Computed values

We ran r2SCAN shifted to the HSE06 gap on K3PrTb2O6 (space group C2/m) (remark: 4f levels left out) and found that its direct-transition absorption onset at α = 1 × 10⁴ cm⁻¹ is 5.39 eV, its calculated absorption onset energy minus bandgap is 0.11 eV, its direct-transition absorption onset at α = 10 × 10⁴ cm⁻¹ is 5.59 eV, its optical absorption coefficient for vertical transitions at a wavelength of 589 nm is 0.00 per μm and its ideal solar cell efficiency for a 0.5 μm thick absorber with direct absorption only is 0.0 %.

When Sc8CoZn3 (space group P63mc) is calculated with r²SCAN, the Sc 3d PDOS per atom integrated over occupied states is 2.0, the centroid of the occupied Sc 3d PDOS (EF = 0) is -1.13 eV, the Co 3d PDOS per atom integrated over occupied states is 8.0, the centroid of the occupied Co 3d PDOS (EF = 0) is -1.69 eV, the Zn 3d PDOS per atom integrated over occupied states is 9.9 and the centroid of the occupied Zn 3d PDOS (EF = 0) is -7.00 eV.

When Na2LiIBr6 (space group P1, #1) is calculated with r2SCAN+rVV10, the Bader partial charge averaged over Na sites is 0.88 e, the Bader partial charge averaged over Li sites is 0.91 e, the Bader partial charge averaged over I sites is 0.79 e and the Bader partial charge averaged over Br sites is -0.58 e.

We ran r²SCAN on Ti6O (space group Cmmm, #65) and found that its bare Drude plasma energy is 3.13 eV, its lowest principal unscreened plasma frequency is 1.86 eV, its energy of the lowest-lying plasmon is 14.67 eV, its total solar absorptance of an opaque surface is 41 %, its daylight transmission at 10 nm thickness is 16 % and its hyperbolic spectral bandwidth Δ(ħω) is 0.00 eV.

We ran r²SCAN on La2RuCuZn (space group P21/m, #11) and found that its plasma energy ħω_p is 2.74 eV, its √⟨v_F²⟩ is 3.09 ×10⁵ m/s, its ρ0λ product is 22.2 ×10⁻¹⁶ Ω m², its minimum unscreened plasma frequency is 1.90 eV, its largest principal value of ωp is 3.48 eV and its ρλ product along the best axis is 15.0 ×10⁻¹⁶ Ω m².

When Sc4Pd3Al (space group P4/mmm, #123) is calculated with r²SCAN, the hyperbolic spectral bandwidth Δ(ħω) is 0.00 eV and the interband ε2 averaged over 800–2500 nm is 26.

When SbClF8 (space group P-1, #2) is calculated with r2SCAN+rVV10, the calculated smallest direct gap is 3.85 eV and the calculated band gap in the presence of spin-orbit coupling is 3.85 eV.

We ran r2SCAN+rVV10 on La3TeS2 (space group P-3m1, #164) and found that its wavelength of the reflectance dip is 540 nm and its minimum reflectance of the dip is 15 %.

We ran r²SCAN on CaIrSn2 (space group Cmcm, #63) and found that its plasma energy ħω_p is 4.02 eV, its √⟨v_F²⟩ is 6.34 ×10⁵ m/s, its ρ0λ product is 20.5 ×10⁻¹⁶ Ω m², its minimum unscreened plasma frequency is 3.29 eV, its largest principal value of ωp is 4.68 eV and its ρλ product along the best axis is 15.5 ×10⁻¹⁶ Ω m².

We ran r²SCAN on Sr2NiPt3Si4 (space group P-4m2, #115) and found that its density of states at the Fermi level is 0.46 per eV per atom.

When Mn2(PO4)3 (space group R-3, #148) is calculated with r2SCAN+U, the log-log slope of magnetic moment versus volume is 0.18 and the modulus of hydrostatic compression is 74.5 GPa.

We ran r²SCAN on BaZn2 (space group C2/m, #12) and found that its bare Drude plasma energy is 2.65 eV, its lowest principal unscreened plasma frequency is 2.09 eV, its energy of the lowest-lying plasmon is 9.08 eV, its −ε′/ε″ (633 nm) is 0.42, its total solar absorptance of an opaque surface is 42 % and its daylight transmission at 10 nm thickness is 36 %.

When ThPtAl (space group P-62m, #189) is calculated with r²SCAN, the ΔHf is -1.15 eV atom⁻¹.

When BaCuCr2O8 (space group P-1, #2) is calculated with r2SCAN+U, the magnitude of e²qQ/h at the Cu site is 109 MHz, the position of the highest-frequency peak in the copper NQR spectrum is 54.4 MHz, the principal EFG component Vzz at the Cr site is 2.69 ×10²¹ V/m², the (Vxx − Vyy)/Vzz at the Cr site is 0.61, the magnitude of e²qQ/h at the Cr site is 9.77 MHz and the position of the highest-frequency peak in the chromium NQR spectrum is 5.18 MHz.

We ran r²SCAN on ZnCo4Se8 (space group F-43m, #216) and found that its reflectance at a wavelength of 450 nm is 37 %, its reflectance at a wavelength of 550 nm is 41 %, its reflectance at a wavelength of 633 nm is 42 % and its reflectance at a wavelength of 650 nm is 41 %.

When Sc3NiPd2Ga3 (space group P-62m, #189) is calculated with r²SCAN, the Sc 3d PDOS per atom integrated over occupied states is 1.8, the centroid of the occupied Sc 3d PDOS (EF = 0) is -2.17 eV, the Ni 3d PDOS per atom integrated over occupied states is 8.9, the centroid of the occupied Ni 3d PDOS (EF = 0) is -1.89 eV, the Pd 4d PDOS per atom integrated over occupied states is 9.2 and the centroid of the occupied Pd 4d PDOS (EF = 0) is -3.77 eV.

We ran r²SCAN on NdRu3B2 (space group P6/mmm) and found that its ε2 at 0.5 eV excluding the intraband (Drude) term is 55, its ε2 at 0.75 eV excluding the intraband (Drude) term is 58, its ε2 at 1 eV excluding the intraband (Drude) term is 56, its ε2 at 1.25 eV excluding the intraband (Drude) term is 39, its ε2 at 1.5 eV excluding the intraband (Drude) term is 19 and its ε2 at 2 eV excluding the intraband (Drude) term is 14.

We ran r²SCAN on ErPd2Ge (space group Pnma, #62) and found that its principal EFG component Vzz at the Pd site is -5.39 ×10²¹ V/m², its (Vxx − Vyy)/Vzz at the Pd site is 0.49, its magnitude of e²qQ/h at the Pd site is 86.0 MHz, its position of the highest-frequency peak in the palladium NQR spectrum is 24.7 MHz, its principal EFG component Vzz at the Ge site is 5.32 ×10²¹ V/m² and its (Vxx − Vyy)/Vzz at the Ge site is 0.60.

We ran r²SCAN on CuCrSe4 (space group P21/c, #14) and found that its Cu 3d PDOS per atom integrated over occupied states is 9.7, its centroid of the occupied Cu 3d PDOS (EF = 0) is -2.47 eV, its Cr 3d PDOS per atom integrated over occupied states is 4.8, its centroid of the occupied Cr 3d PDOS (EF = 0) is -2.99 eV, its Se 4p PDOS per atom integrated over occupied states is 4.4 and its centroid of the occupied Se 4p PDOS (EF = 0) is -4.31 eV.

We ran r²SCAN on Sr2ScNbO6 (space group P21/c, #14) and found that its ΔHf is -3.42 eV atom⁻¹.

We ran r2SCAN+U shifted to the HSE06 gap on BaFeO4 (space group Pnma, #62) and found that its direct-transition absorption onset at α = 1 × 10⁴ cm⁻¹ is 3.29 eV, its calculated absorption onset energy minus bandgap is 0.03 eV, its direct-transition absorption onset at α = 10 × 10⁴ cm⁻¹ is 3.42 eV, its optical absorption coefficient for vertical transitions at a wavelength of 589 nm is 0.00 per μm and its ideal solar cell efficiency for a 0.5 μm thick absorber with direct absorption only is 2.3 %.

We ran r2SCAN+rVV10 on TaRuS4 (space group Amm2) and found that its volume is 18.6 Å³/atom.

When Zr2Rh2Au (space group P4/mbm, #127) is calculated with r²SCAN, the bare Drude plasma energy is 3.69 eV, the lowest principal unscreened plasma frequency is 3.59 eV, the energy of the lowest-lying plasmon is 12.05 eV, the total solar absorptance of an opaque surface is 43 %, the daylight transmission at 10 nm thickness is 27 % and the hyperbolic spectral bandwidth Δ(ħω) is 0.00 eV.

When Ba6Mg7 (space group R-3m) is calculated with r²SCAN (remark: metallic, and in good metals electrons carry most of the heat), the K/μ is 1.96, the longitudinal wave velocity is 2.91 km/s, the transverse wave speed cT is 1.60 km/s, the Debye-averaged speed of sound is 1.78 km/s, the Debye temperature is 157 K and the minimum lattice thermal conductivity κ_min is 0.30 W/m·K.